Formula  Symmetry  Case  Theory  Remark  Result
Sc4Y2Ge3O2  I4/mmm  neutral hydrogen at an interstitial site, 33-atom supercell  DFT-r2SCAN  -  maximum displacement of a host atom from its unrelaxed position 0.151 angstrom
Sn5InAg3Au3Pd3  R3  -  DFT-PBEsol  -  ΔH_f -0.19 eV atom⁻¹
AlIn2NAs2  P3m1  (11-20) surface, 5.9 Å thick film  DFT-r2SCAN  -  surface energy σ 0.65 J/m²
SrNa2O2  P-3m1  -  rev-vdW-DF2  doubtful: it includes the strain energy of another functional's geometry  ΔH_f -1.99 eV atom⁻¹
Sn2ZrS5Se  Cm  -  MN15  -  calculated max. energy gap near E_F 2.581 eV; calculated energy gap between occupied and unoccupied states 2.581 eV
MoWZr2S8  Pmm2  neutral fluorine at an interstitial site, 24-atom supercell  DFT (LDA)  doubtful: the cell, or its vacuum, may be too small for this result  density of electronic states g(E) within roughly 0.4 eV on either side of the Fermi level 0.555 states/eV per atom
SnGe5Se3Te3  Cm  -  MACE-MPA-0 (machine-learned potential)  -  ΔH_f -0.20 eV atom⁻¹
RhLaP  I41md  (110) surface, 4.3 Å thick film  DFT-HSE06  -  density of electronic states g(E) within roughly 0.2 eV on either side of the Fermi level 0.529 states/eV per atom
CuAgBa2Te2F2  P-4m2  neutral tellurium monovacancy, vs. pure elements, 32 atoms/cell  DFT-HSE06  doubtful: it includes the strain energy of another functional's geometry  energy of formation 2.24 eV
MoTa4S10  R3m  -  rVV10  -  density of electronic states g(E) within roughly 0.4 eV on either side of the Fermi level 0.532 states/eV per atom
GaZn2LiO4  I-42m  neutral lithium monovacancy, 32-atom supercell  DD-r2SCANH  -  calculated energy gap between occupied and unoccupied states 0.000 eV; M_tot per cell 1 Bohr magnetons; highest spin magnetic moment among all atomic sites 0.236 Bohr magnetons
Ca3Sn  P63/mmc  (10-10) surface, 12.3 Å film  DFT-PBEsol  -  vacuum work function 3.01 eV
BaBOF3  P21/c  selenium incorporated on the fluorine sublattice (site 2 of 3), substituted fraction x = 1/24  DFT-HSE06  doubtful: two programs disagree under PBEsol  highest spin magnetic moment among all atomic sites 0.763 Bohr magnetons
AlGa4P3Sb2  Cm  germanium incorporated on the gallium sublattice (site 2 of 4), substituted fraction x = 1/12  DFT-HSE06  -  calculated max. energy gap near E_F 0.880 eV; calculated energy gap between occupied and unoccupied states 0.000 eV
Ru7Zr4Si6  Im-3m  neutral silicon on the ruthenium site (12-fold site), vs. pure elements, 34 atoms/cell  r2SCAN+D3(BJ)  -  energy of formation -0.64 eV
SrMn2F6  C2/m  (010) surface, 6.1 Å film  DFT-r2SCAN  not the ground state  ionization potential 4.58 eV
LaSF  P-6m2  selenium incorporated on the fluorine sublattice, substituted fraction x = 1/18  DFT-r2SCAN  -  lattice parameter a 4.170 angstrom; c 4.043 angstrom; average distance from the impurity site to the 3 nearest atoms 2.863 angstrom; ΔV/V (per-atom volumes) 1.879 %
Nb3HfC2N2  Cm  (010) surface, 4.6 Å thick film  PET-MAD-S 1.6 (machine-learned potential)  -  surface energy σ 3.15 J/m²
Na2Fe2OSe2  I4/mmm  -  DFT-r2SCAN  -  total magnetic moment per atom 1.14 μ_B/atom
AuPt5  P4/mmm  gallium incorporated on the platinum sublattice (site 3 of 3), substituted fraction x = 1/20  r2SCAN+rVV10  -  substitution energy E_sub -1.84 eV
Hf2BN  P21/m  -  DFT-PBEsol  -  V/N 12.0 Å3/atom
Pd4Pt2TiZr  P4/mmm  -  WC  doubtful: the average over energy may be far from the value at the Fermi level itself, and can even change the other way  density of electronic states g(E) within roughly 0.4 eV on either side of the Fermi level 0.565 states/eV per atom
RuTi2Sr3O9  Cmmm  vanadium incorporated on the titanium sublattice, substituted fraction x = 1/4  DFT-HSE06  doubtful  M_tot per cell 3 Bohr magnetons; highest spin magnetic moment among all atomic sites 1.451 Bohr magnetons
InCaClBr2  Cmcm  neutral chlorine monovacancy, vs. pure elements, 30 atoms/cell  DFT (LDA)  doubtful: it includes the strain energy of another functional's geometry  energy of formation 4.16 eV